DFT results

With r2SCAN, we obtain for Hf4Zr2O11 (P-1) an E_f of -3.62 eV/atom. With HSE06 + SOC, we obtain for the Cd0.75Zn0.25Se–Mg0.375Cd0.625Se heterointerface grown on Cd0.75Zn0.25Se(001) a conduction band step from the first layer to the second layer of 0.289 eV, a valence band step from the second layer to the first layer of 0.257 eV, a calculated E_g(first layer) of 1.54 eV and a calculated E_g(second layer) of 2.08 eV. Calculations on CdZnTe2(100) [zincblende (110)] grown on ZnSe(110) with r2SCAN+rVV10 yield a W_sep of 0.173 J/m², a shortest distance across the interface of 2.73 Å and an interface dipole (ID) of -0.214 eV. With HSE06 + SOC, we obtain for the Cd0.9375Zn0.0625Se–Hg0.0625Cd0.0625Mg0.875Se heterointerface grown on Zn0.375Cd0.625Se(001) a conduction band step from the first layer to the second layer of 0.832 eV, a valence band step from the second layer to the first layer of 0.639 eV, a calculated E_g(first layer) of 1.38 eV and a calculated E_g(second layer) of 2.85 eV. With r2SCAN+rVV10, we obtain for a film of W(110) on Al-ended Ta2AlC(0001) a W_sep of 4.40 J/m², a work of adhesion (lesser of the work of separation and twice the metal surface energy) of 4.40 J/m², a Young–Dupré contact angle of 82.9 deg and a vertical distance across the interface of 2.24 Å. With r2SCAN, we obtain for Pd3Hf/Al2O3 (remark: a learned potential made the glass; this method failed a lab check: effective work function on HfO₂) a Φ_m,eff of 4.39 eV. Calculations on In0.5625Al0.0625Ga0.375As/AlAs0.1875Sb0.8125 on InP(001) with HSE06 + SOC yield a conduction band step from the first layer to the second layer of 0.836 eV, a valence band step from the second layer to the first layer of -0.330 eV, a calculated E_g(first layer) of 0.691 eV and a calculated E_g(second layer) of 1.20 eV. With r2SCAN with HSE06's edges, we obtain for CaHfO3 (R-3) (partner: Pt(111)) an n-SBH for contact with Pt(111) (r2SCAN, VBM and CBM from HSE06) of 5.19 eV and a p-type Schottky barrier height with Pt(111) (r2SCAN with HSE06 band edges) of 1.48 eV. With r2SCAN+rVV10, we obtain for Tm(10-11) grown on ScPtSb(110) a shortest distance across the interface of 2.77 Å and an interface dipole (ID) of -0.614 eV. Calculations on TiRh4Al (I4/mmm) with r2SCAN yield a V/N of 13.8 Å³ per atom. With r2SCAN+rVV10, we obtain for I-42d CuAlTe2(001) on F-43m CuI(100), fit 2 a W_sep of 1.21 J/m², a shortest distance across the interface of 2.51 Å and an interface dipole (ID) of -0.146 eV. With r2SCAN+rVV10, we obtain for hexagonal BN(0001) grown on MnPS3(001), fit 2 a W_sep of 0.289 J/m², a shortest distance across the interface of 3.25 Å and an interface dipole (ID) of -0.0989 eV.